DFT results

Within rev-vdW-DF2, SiH2I2(ads) on Mo3Si(110) (Si-term., 3.0 CO/nm² preadsorbed) (surface cell area 1.35 nm²) (remark: this method missed its lab check on clean surfaces; it may split as it lands) is found to have an adsorption energy E_ads (negative = bound) of -1.81 eV.

H2O adsorbed on Ru(0001) precovered with 1.3 cod per nm² (1.59 nm² cell, cod: 1,5-cyclooctadiene) was studied in optB88-vdW//rev-vdW-DF2 (remark: the same calculation in rev-vdW-DF2 missed its lab check on clean surfaces), where its adsorption energy E_ads (negative = bound) equals -0.51 eV.

Ta(NtBu)(NEt2)3 adsorbed on fluorinated bixbyite In2O3(111), with 3.4 bridging F per nm² (coverage 0.56 × 10¹⁴ cm⁻², molecular state) was studied in ωB97M-V//r2SCAN+rVV10 (remark: not checked against measurements; a bond of the surface opens), where its adsorption energy (negative if bound) equals -1.99 eV.

Within RPBE//rev-vdW-DF2, HCHO adsorbed on Ir(111) precovered with 1.9 hfac per nm² (1.61 nm² cell, hfac: hexafluoroacetylacetonate) (remark: the same calculation in rev-vdW-DF2 missed its lab check on clean surfaces) is found to have an adsorption energy E_ads (negative = bound) of -0.05 eV.

Within RPBE-D3//r2SCAN+rVV10, pyridine adsorbed on amorphous Si3N4 with 4.3 F and 4.3 NH per nm² (coverage 0.86 × 10¹⁴ cm⁻², molecular state) (remark: not checked against measurements; one small patch, and a learned potential made the glass; the surface is metastable, as it has a lower form) is found to have an adsorption energy (negative if bound) of -0.87 eV.

atomic N adsorbed on GaN(10-10), with one OH on each top Ga and one H on each top N (coverage 1.01 per nm²) was studied in RPBE-D3//r2SCAN+rVV10 (remark: not checked against measurements; at best metastable, as a reacted form is lower in r2SCAN+rVV10; a bond of the surface opens), where its adsorption energy (negative if bound) equals -1.16 eV and its E_ads (vs. ½ N2) equals 3.90 eV.

NiCl2 adsorbed on Si-terminated NiSi2(111) precovered with 7.8 H per nm² (surface cell area 1.15 nm²) was studied in r2SCAN+rVV10//rev-vdW-DF2 (remark: the same calculation in rev-vdW-DF2 missed its lab check on clean surfaces; the layer rearranges into a higher form than its reference, and a lower one may exist; it may split as it lands), where its adsorption energy E_ads (negative = bound) equals -1.86 eV and its E_ads − E_ads(clean surface), positive if weaker equals 0.91 eV.

CH3 adsorbed on the PF3-precovered (2.9 nm⁻²), Al/Ir-terminated IrAl(110) surface (surface cell area 1.02 nm²) was studied in rev-vdW-DF2 (remark: this method missed its lab check on clean surfaces), where its adsorption energy E_ads (negative = bound) equals -2.05 eV and its E_ads − E_ads(clean surface), positive if weaker equals -0.01 eV.

Within optB88-vdW//rev-vdW-DF2, Al(N(CH3)2)Cl2 adsorbed on Al/Cu-terminated η2-CuAl(001) (axes b < c < a) (remark: the same calculation in rev-vdW-DF2 missed its lab check) is found to have an adsorption energy E_ads (negative = bound) of -2.74 eV and a formation energy w.r.t. Al(s) + CH4(g) + NH3(g) + HCl(g) + H2(g) of -3.58 eV.

Within ωB97M-V//r2SCAN+rVV10, Cl2 adsorbed on Si(111), with one Cl on each top Si atom (coverage 0.87 per nm², intact) (remark: not checked against measurements) is found to have an adsorption energy (negative if bound) of -0.18 eV.

Rh(hfac)(CO)2 adsorbed on Rh(211) precovered with 5.6 Al per nm² (1.78 nm² cell, hfac: hexafluoroacetylacetonate) was studied in rev-vdW-DF2 (remark: this method missed its lab check on clean surfaces; it may split as it lands), where its adsorption energy E_ads (negative = bound) equals -5.47 eV.

ZrCl4 on AlN(0001) covered by F at three-quarters of a monolayer, counted per top Al atom (coverage 1.00 × 10¹⁴ cm⁻², molecular state) was studied in RPBE-D3//r2SCAN+rVV10 (remark: not checked against measurements; the slab has an unscreened polarization field; a bond of the surface opens), where its adsorption energy (negative if bound) equals -2.83 eV.

Within RPBE//rev-vdW-DF2, Si2Cl6 adsorbed on Ni-terminated δ-Ni2Si(100) (axes b < a < c) precovered with 22.9 Ni per nm² (surface cell area 1.05 nm²) (remark: the same calculation in rev-vdW-DF2 missed its lab check on clean surfaces) is found to have an adsorption energy E_ads (negative = bound) of 0.53 eV and an E_ads − E_ads(clean surface), positive if weaker of 0.26 eV.

Within RPBE//rev-vdW-DF2, Si3H8(ads) on TaSi2(10-12) (Si-term., 3.9 N(CH3)2/nm² preadsorbed) (surface cell area 1.53 nm²) (remark: the same calculation in rev-vdW-DF2 missed its lab check on clean surfaces; an adsorbed state may be short-lived; it may split as it lands) is found to have an adsorption energy E_ads (negative = bound) of 0.40 eV.

Within rev-vdW-DF2, SiH2I2/CoSi2(111) (Si-terminated) with 3.4 EtCp/nm² preadsorbed (surface cell area 1.49 nm²) (remark: this method missed its lab check on clean surfaces; the layer has a lower arrangement that the search missed) is found to have an adsorption energy E_ads (negative = bound) of -0.48 eV.

Si2Cl6 on Si-terminated tetragonal MoSi2(112) with 4.8 preadsorbed I atoms per nm² (surface cell area 1.24 nm²) was studied in optB88-vdW//rev-vdW-DF2 (remark: the same calculation in rev-vdW-DF2 missed its lab check on clean surfaces), where its adsorption energy E_ads (negative = bound) equals -0.55 eV and its E_ads − E_ads(clean surface), positive if weaker equals 0.18 eV.